{"compound": "TaB2", "space_group": "P6/mmm, hexagonal", "system": "gold interstitial defect", "method": "optB86b-vdW on r²SCAN geometries", "remark": "not checked against measurements; it pushes an atom of B off its site", "E_sol(Au) vs. bulk Au [eV]": 8.68}
{"compound": "amorphous-phase Y2O3", "system": "one H2 molecule, lowest-energy site in one cell, centered 2.28 Å from the nearest atom of the pristine glass, shortest contact H–O 2.05 Å", "method": "r²SCAN on r²SCAN+rVV10 geometries", "remark": "not checked against measurements; a learned potential made the glass; for the intact gas, which may also react with the glass", "insertion energy (from the gas phase, negative when bound) [eV]": 0.19}
{"compound": "Ta4N5", "space_group": "I4/m, tetragonal", "system": "H trapped at a vacancy of N, symmetry-distinct N site of lowest energy, H–Ta coordination number 5, vacancy creation included, H2 gas and elemental N as reservoirs", "method": "DFT-r2SCAN", "remark": "not checked against measurements", "heat of solution without zero-point correction [eV]": 2.56, "zero-point-corrected energy of solution ΔE_sol [eV]": 2.59}
{"compound": "additional bismuth atom in the amorphous W36Si14N50 matrix", "system": "relaxed from the largest voids, site-averaged", "method": "DFT-r2SCAN", "remark": "not checked against measurements; a learned potential made the glass; an estimate, as the glass settled further at some sites; the glass settled further at some sites", "E_sol vs. bulk Bi [eV]": 1.59}
{"compound": "Ni3Si", "space_group": "Pm-3m, cubic", "system": "sulfur interstitial defect, energetically preferred site, S with 6 Ni and 2 Si neighbors, referenced to S2 gas", "method": "RPBE on rescaled r²SCAN geometries", "remark": "not checked against measurements; the small cell strains the interstitial, raising its energy", "heat of solution without zero-point correction [eV]": 3.29, "ZPE-corrected solution energy (ZPE from r2SCAN) [eV]": 3.34}
{"compound": "Mo3Si", "space_group": "Pm-3n, cubic", "system": "copper substituting for silicon", "method": "PBEsol on r²SCAN geometries", "remark": "not checked against measurements", "solution energy of Cu relative to bulk Cu and bulk Si [eV]": 1.60}
{"compound": "additional iridium atom in the amorphous La2O3 matrix", "system": "q = -1, E_F = E_g/2 above the VBM, average of the lowest-energy sites of all cells", "method": "HSE06 on r²SCAN geometries", "remark": "not checked against measurements; a learned potential made the glass; charge or spin leaves the guest in some cells; an electronic state is unsure; the glass settled further in some cells", "E_sol (ref. free Ir atom) [eV]": -3.51}
{"compound": "additional gallium atom in the amorphous Al3O3N matrix", "system": "q = +3, E_F = E_g/2 above the VBM, average of the lowest-energy sites of all cells", "method": "DD-PBE0 on r²SCAN geometries", "remark": "not checked against measurements; a learned potential made the glass", "E_sol (ref. free Ga atom) [eV]": -1.37}
{"compound": "added Pt atom in a-SiCN:H (H content 39 at.%)", "system": "q = +2, E_F = E_g/2 above the VBM, average of the lowest-energy sites of all cells", "method": "DD-PBE0 on r²SCAN geometries", "remark": "not checked against measurements; the glass is a bond-switching model; the glass settled further in some cells", "E_sol (ref. free Pt atom) [eV]": -1.54}
{"compound": "RuSi", "space_group": "Pm-3m, cubic", "system": "molybdenum substituting for silicon", "method": "optB86b-vdW on r²SCAN geometries", "remark": "not checked against measurements", "solution energy of Mo relative to bulk Mo and bulk Si [eV]": 2.56}
{"compound": "an extra Mn atom in hydrogenated amorphous silicon nitride (SiN:H) with 20% H", "system": "charge 0, mean over cells' lowest sites", "method": "DFT-r2SCAN", "remark": "not checked against measurements; the glass is a bond-switching model; the guest binds to a flaw of the glass in some cells", "E_sol vs. bulk Mn [eV]": 0.42, "E_sol (ref. free Mn atom) [eV]": -2.80}
{"compound": "an extra Co atom in amorphous Hf2Si2O5N2", "system": "charge +3, Fermi level at mid-gap, mean over cells' lowest sites", "method": "DFT-r2SCAN", "remark": "not checked against measurements; a learned potential made the glass; charge or spin leaves the guest in some cells", "E_sol vs. bulk Co [eV]": 2.99, "E_sol (ref. free Co atom) [eV]": -1.64}
{"compound": "additional platinum atom in the amorphous Si3N4 matrix", "system": "q = 0, average of the lowest-energy sites of the cells", "method": "DD-PBE0 on r²SCAN geometries", "remark": "not checked against measurements; a learned potential made the glass; the guest binds to a flaw of the glass in some cells; the glass settled further in some cells", "E_sol (ref. free Pt atom) [eV]": -3.74}
{"compound": "Ta5N6", "space_group": "P63/mcm, hexagonal", "system": "lanthanum substituting for tantalum, lowest-energy inequivalent site", "method": "DFT-r2SCAN", "remark": "not checked against measurements; the ideal crystal is unstable in this method", "solution energy of La relative to bulk La and bulk Ta [eV]": 1.63}
{"compound": "HfC", "space_group": "Fm-3m", "system": "Mg on Hf's site, rich limits set by the pure elements or spontaneous vacancies, ignoring other compounds", "method": "RPBE on r²SCAN geometries", "remark": "not checked against measurements", "dissolution energy of Mg from bulk Mg (Hf-rich) [eV]": 3.59, "dissolution energy of Mg from bulk Mg (C-rich) [eV]": 2.47}
{"compound": "TiAl3", "space_group": "I4/mmm, tetragonal", "system": "P trapped at a vacancy of Al, lowest-energy Al site, P coordinated by 4 Ti and 8 Al, vacancy formation energy included, P referenced to P2 gas and Al to the pure element", "method": "r²SCAN+rVV10 on rescaled r²SCAN geometries", "remark": "not checked against measurements", "heat of solution without zero-point correction [eV]": -1.65, "ZPE-corrected solution energy (ZPE from r2SCAN) [eV]": -1.63}
{"compound": "an extra Ir atom in silicon-rich hydrogenated amorphous silicon nitride (SiN:H) with 13% H", "system": "charge +1, Fermi level at mid-gap, mean over cells' lowest sites", "method": "HSE06 on r²SCAN geometries", "remark": "not checked against measurements; the glass is a bond-switching model; the glass settled further in some cells", "E_sol (ref. free Ir atom) [eV]": -5.95}
{"compound": "Nb2N", "space_group": "P-31m, trigonal", "system": "cadmium substituting for niobium, chemical-potential range limited by precipitation of the pure elements or by vacancies forming spontaneously, without other compounds as competing phases", "method": "optB86b-vdW on r²SCAN geometries", "remark": "not checked against measurements", "dissolution energy of Cd from bulk Cd (Nb-rich) [eV]": 3.13, "dissolution energy of Cd from bulk Cd (N-rich) [eV]": 1.55}
{"compound": "Ta2AlC", "space_group": "P63/mmc", "system": "Be on Ta's site", "method": "optB86b-vdW on r²SCAN geometries", "remark": "not checked against measurements", "solution energy of Be relative to bulk Be and bulk Ta [eV]": 2.27}
{"compound": "Mo2C", "space_group": "Pbcn, orthorhombic", "system": "palladium interstitial defect", "method": "optB86b-vdW on r²SCAN geometries", "remark": "not checked against measurements", "E_sol(Pd) vs. bulk Pd [eV]": 5.18}
{"compound": "RuAl", "space_group": "Pm-3m", "system": "Ca on Ru's site", "method": "RPBE on r²SCAN geometries", "remark": "not checked against measurements", "solution energy of Ca relative to bulk Ca and bulk Ru [eV]": 2.42}
{"compound": "NbC", "space_group": "Fm-3m, cubic", "system": "rhenium substituting for niobium", "method": "DFT-r2SCAN", "remark": "not checked against measurements", "solution energy of Re relative to bulk Re and bulk Nb [eV]": 2.78}
{"compound": "W", "space_group": "Pm-3n, cubic", "system": "substitutional lanthanum atom, lowest-energy inequivalent site", "method": "RPBE on r²SCAN geometries", "remark": "not checked against measurements", "E_sol(La) vs. bulk La [eV]": 4.56}
{"compound": "an extra Co atom in amorphous ZrSiO4", "system": "charge 0, mean over cells' lowest sites", "method": "r²SCAN+rVV10 on r²SCAN geometries", "remark": "not checked against measurements; a learned potential made the glass; charge or spin leaves the guest in some cells", "E_sol vs. bulk Co [eV]": 1.97, "E_sol (ref. free Co atom) [eV]": -2.92}
{"compound": "RhSi", "space_group": "Pnma, orthorhombic", "system": "helium interstitial defect, preferred site, He with 4 Si and 5 Rh as neighbors, referenced to gas-phase He", "method": "DFT-r2SCAN", "remark": "not checked against measurements", "heat of solution without zero-point correction [eV]": 3.79, "zero-point-corrected energy of solution ΔE_sol [eV]": 3.92}
{"compound": "interstitial Sc atom in organosilicate glass (SiCOH) with CH3:Si = 1:1", "system": "q = +1, E_F = E_g/2 above the VBM, average of the lowest-energy sites of all cells", "method": "r²SCAN+rVV10 on r²SCAN geometries", "remark": "not checked against measurements; the glass is a bond-switching model", "E_sol vs. bulk Sc [eV]": -0.42, "E_sol (ref. free Sc atom) [eV]": -4.62}
{"compound": "MoP", "space_group": "P-6m2", "system": "Si on P's site", "method": "optB86b-vdW on r²SCAN geometries", "remark": "not checked against measurements", "solution energy of Si relative to bulk Si and bulk P [eV]": 0.73}
{"compound": "IrO2", "space_group": "P42/mnm, tetragonal", "system": "molybdenum substituting for iridium, chemical-potential range limited by precipitation of the pure elements or by vacancies forming spontaneously, without other compounds as competing phases", "method": "RPBE on r²SCAN geometries", "remark": "not checked against measurements", "dissolution energy of Mo from bulk Mo (Ir-rich) [eV]": -3.17, "dissolution energy of Mo from bulk Mo (O-rich) [eV]": -4.99}
{"compound": "NbAl3", "space_group": "I4/mmm, tetragonal", "system": "sulfur interstitial defect, energetically preferred site, S with 3 Al and 2 Nb neighbors, referenced to S2 gas", "method": "r²SCAN+rVV10 on rescaled r²SCAN geometries", "remark": "not checked against measurements", "heat of solution without zero-point correction [eV]": 3.11, "ZPE-corrected solution energy (ZPE from r2SCAN) [eV]": 3.16}
{"compound": "Ti2N", "space_group": "P42/mnm", "system": "interstitial Cd", "method": "optB86b-vdW on r²SCAN geometries", "remark": "not checked against measurements", "E_sol(Cd) vs. bulk Cd [eV]": 5.99}
{"compound": "Ni2Al3", "space_group": "P-3m1, trigonal", "system": "ruthenium substituting for nickel", "method": "RPBE on r²SCAN geometries", "remark": "not checked against measurements", "solution energy of Ru relative to bulk Ru and bulk Ni [eV]": 0.45}
{"compound": "CoSi2", "space_group": "Fm-3m, cubic", "system": "F trapped at a vacancy of Si, F with 1 Si and 2 Co neighbors, incl. Si vacancy formation, μ_F from HF with H2 as product, μ_Si from pure Si", "method": "DFT-r2SCAN", "remark": "not checked against measurements", "heat of solution without zero-point correction [eV]": 3.30, "zero-point-corrected energy of solution ΔE_sol [eV]": 3.24}